At the PBEsol level, Lu2IrCo (space group P4/mmm) (on the lattice of Sc2IrCo) shows an average distance from each atom to its closest neighbor of 2.723 Å and an avg. NN distance at the Lu site (8 neighbors) of 2.723 Å.
According to PBEsol, Li5NI2 (space group Immm) has a total (electronic + ionic) dielectric constant of 8.1.
According to TASK, Ag2HgZrS2Te2 (space group C2) has an average electron effective mass of 0.42 m0.
At the PBEsol+D3(BJ) level, KGaSnS4 (space group I-4) shows a Voigt–Reuss–Hill shear modulus of 10.72 GPa, a Young's modulus (Voigt–Reuss–Hill average) of 27.59 GPa, an elastic stiffness coefficient c11 of 47.12 GPa, an elastic stiffness coefficient c12 of 13.46 GPa and an elastic stiffness coefficient c13 of 13.69 GPa.
According to r2SCAN, AuZrPO5 (space group C2/c) (on the lattice of AgZrPO5) has an average distance from each atom to its closest neighbor of 1.733 Å and an avg. NN distance at the Au site (3 neighbors) of 2.338 Å.
According to SCAN, Zr2Mn3Ga (space group R-3m) (at 5 GPa) has a DOS near EF (about ±0.2 eV) of 0.801 states/eV per atom.
According to HSE06, Cr5B3 (space group I4/mcm) (+1.5% biaxial strain in the (001) plane) has a calculated band gap of 0.00 eV. When unstrained Cr5B3 (I4/mcm) is measured, the band gap is 0 eV (metallic, no gap).
At the HSE06+D3(BJ) level, 1T-NbS2 (space group P-3m1) shows an E_form of -1.22 eV atom⁻¹. In experiments on NbS2 (phase not stated), the formation enthalpy is -356 kJ/mol (298.15 K).
According to r2SCAN+D3(BJ), C6H4S4 (space group P2_1/c) (at 6 GPa) has an average electron effective mass of 0.93 m0.
According to r2SCAN, InGaSTe (space group Ima2) (at 1.5 GPa) has a lattice parameter a of 6.753 Å, a b lattice parameter of 7.699 Å, a lattice parameter c of 8.109 Å, a volumetric mass density of 5.423 g/cm³, an average distance from each atom to its closest neighbor of 2.737 Å and a distance from gallium to the closest atom in its first coordination shell of 3.161 Å.
At the PBEsol level, ZrIrCo4 (space group F-43m) shows a lattice parameter a of 6.687 Å, a volumetric mass density of 11.53 g/cm³, an average distance from each atom to its closest neighbor of 2.489 Å, a distance from iridium to the closest atom in its first coordination shell of 2.771 Å and a longest Ir bond length in the first coordination shell of 2.895 Å.
At the SevenNet-0 (machine-learned potential) level, PrAg3Sb2 (space group P-3m1) shows a min. optical phonon freq. at Γ (imag. as negative) of 50.99 cm⁻¹.